DFT results

Zr5HfC3O2 in Cm by HSE06 → volume 14 Å³ per atom
MoScC2 in P63/mmc, (11-20) slab, slab thickness = 6.2 Å by HSE06 → density of states within about 0.2 eV of the Fermi level 0.377 states/eV per atom
gallium monosulfide (GaS) in C2/m by r2SCAN (remark: doubtful: it includes the strain energy of another functional's geometry) → energy of formation -0.8 eV per atom [experimental value: GaS (P63/mmc): formation enthalpy = -1.08 eV/atom (298 K)]
Sc2ZrNiCu2Al3 in Amm2, neutral Sc-on-Cu antisite, 36-atom cell by r2SCAN → mean outward shift of the defect site's first shell of neighbours 0.119 Å, largest shift of a host atom 0.207 Å
AlIrZrMg in F-43m, yttrium incorporated on the zirconium sublattice, 1 out of 8 by r2SCAN → computed widest gap near the Fermi level 1.022 eV, computed gap between filled and empty levels 0.000 eV
Ba3NaSbO6 in R-3c, neutral barium vacancy defect, 44-atom cell, chemical potentials of the pure elements by optPBE-vdW (remark: doubtful: it includes the strain energy of another functional's geometry) → defect formation energy 8.4 eV
Cs2PbCrCl6 in I4/m, Sn substituting for Pb, 1 in 4 by PBEsol → lattice constant a 7.432 Å, lattice constant c 10.48 Å, mean distance from the doped site to its 6 nearest neighbours 2.782 Å, change in volume per atom -0.660 %
GaZrSe in P4/nmm, (100) slab, slab thickness = 5.5 Å by HSE06 (remark: doubtful: it includes the strain energy of another functional's geometry) → surface energy 1.4 J/m²